Computed values

Formula, Case, Functional, Remark, E_fin relative to the neutral passivated site and a separate hole at the Si VBM [eV]
Si dangling bond back-bonded to two Si and one O near the HfSiO₄/Si(001) interface, "0.6 Å into the Si from interface 2, the lower (001) face of Si against HfSiO4, total charge +1, reaction: Si-H → bare Si + H in a nearby bond", HSE06 hybrid DFT, one path at one site in one model; the products have a lower arrangement; this method missed its lab check, 1.81